Calculated properties

Within PET-OMAD-S (machine-learned potential), cubic LaAlO3 (space group Pm-3m) (at 2 GPa) is found to have an enthalpy relative to the Imma structure of 3.170 meV/atom.